First-principles data

With DFT (r2SCAN), we obtain for an O atom (bonded to 2 Ga and 1 Zn; 3.52 Å from the defect) at an O vacancy (charge +2; the missing O was bonded to 1 In, 1 Ga and 1 Zn; nearest metals In at 2.4 Å, Zn at 2.5 Å, Ga at 3.0 Å, Ga at 3.4 Å and Zn at 3.8 Å) in amorphous InGaZnO4 of low density (4.75 g/cm³) (remark: not checked against measurements; a learned potential made the glass; includes a lasting rearrangement of the glass; without the cell's charged background, about 0.2 eV higher per unit of positive charge; with the core hole its sign may differ) an initial-state O 1s binding energy relative to the average for oxygen in the defect-free film of 0.52 eV and a ΔE_B(O 1s, initial state) with respect to the same site in the defect-free cell of 0.05 eV.